First-principles data

Calculations on uranyl metaborate (UB2O6) [C2/c, no. 15] with r²SCAN+rVV10 yield a √⟨u_a²⟩ of U at 298 K of 0.065 angstrom, a √⟨u_b²⟩ of U at 298 K of 0.064 angstrom, an rms displacement of U along c at 298 K of 0.092 angstrom, a √⟨u_a²⟩ of B at 298 K of 0.066 angstrom, a √⟨u_b²⟩ of B at 298 K of 0.067 angstrom and an rms displacement of B along c at 298 K of 0.122 angstrom.
Calculations on strontium hypophosphite (Sr(H2PO2)2) [C2/c, no. 15] with r²SCAN+rVV10 yield a √⟨u_a²⟩ of P at 298 K of 0.133 angstrom, a √⟨u_b²⟩ of P at 298 K of 0.116 angstrom, an rms displacement of P along c at 298 K of 0.117 angstrom, a √⟨u_a²⟩ of O at 298 K of 0.166 angstrom, a √⟨u_b²⟩ of O at 298 K of 0.120 angstrom and an rms displacement of O along c at 298 K of 0.120 angstrom.
With r²SCAN, we obtain for Hf2ZrGeO8 [I-42m, no. 121] an rms displacement of Hf along c at 298 K of 0.069 angstrom, a root-mean-square displacement of hafnium perpendicular to the c axis at 298 K of 0.066 angstrom, an rms displacement of Zr along c at 298 K of 0.057 angstrom, a root-mean-square displacement of zirconium perpendicular to the c axis at 298 K of 0.066 angstrom, an rms displacement of Ge along c at 298 K of 0.063 angstrom and a root-mean-square displacement of germanium perpendicular to the c axis at 298 K of 0.063 angstrom.
With r²SCAN, we obtain for BaIn(BO3)F2 [P6_3/m, no. 176] an rms displacement of O along c at 298 K of 0.130 angstrom, a root-mean-square displacement of oxygen perpendicular to the c axis at 298 K of 0.090 angstrom, an rms displacement of F along c at 298 K of 0.094 angstrom and a root-mean-square displacement of fluorine perpendicular to the c axis at 298 K of 0.149 angstrom.